Simulation summary

Formula  Symmetry  Method  Remark  Result
CaHgSr4  P4/mmm, No. 123  r²SCAN  -  density 3.603 g/cm³; mean nearest-neighbour distance 3.755 Å; a-axis length 4.067 Å; unit cell dimension c 16.47 Å; mean bond length between the Hg site and its 8 nearest neighbours 3.443 Å
SrMnO3  R-3c  r²SCAN  not the ground state  formation energy from the elements -2.58 eV atom⁻¹
Ac2AlCrO6  P4/mmm, No. 123  r²SCAN+rVV10  not the ground state  mh* (harmonic average over directions) 1.683 m0; max. atomic spin moment ms 2.477 Bohr magnetons
Ag2CdSe2SnTe2  C2, No. 5  PET-OMat-S (machine-learned potential)  -  formation energy from the elements -0.29 eV atom⁻¹
WCo3Ni4  I4/mmm  EAM (force field)  -  Voigt–Reuss–Hill shear modulus 47.98 GPa; Hill-averaged Young's modulus 132.9 GPa; elastic constant C11 204.8 GPa; elastic constant C12 194.8 GPa; elastic constant C13 179.6 GPa; elastic constant C33 211.1 GPa
germanium disulfide  P4_2/nmc, No. 137  r²SCAN50  -  calculated lowest direct band-gap energy E_dir 5.234 eV
Br2SSn2  R-3m, No. 166  evGW0@r²SCAN  -  calculated energy gap 1.42 eV
LaLiSe2  R-3m, No. 166  r²SCAN  -  K0 39 GPa